formula, space group, method, average volume per atom [Å³ per atom]
LiNbO3-type PbNiO3, -, hybrid DFT (HSE06), 12
MnOCl2, Immm, r2SCAN+U+rVV10, 17